Within r2SCAN+rVV10, Co3H3Te2O12 (P1) (remark: the magnetic order is undecided) is found to have a net magnetic moment μ of 0.2 μB per atom.
Within r2SCAN+rVV10, CuVN2 (I-42d) is found to have an enthalpy of formation of -0.6 eV/atom.
Within DD-r2SCANH with spin-orbit coupling, Cu2BeTiS4 (P-42m) is found to have a theoretical band gap Eg of 1.7 eV.
HfCuGe2 (P4/nmm) was studied in r2SCAN meta-GGA, where its atomic volume equals 16 Å³/atom.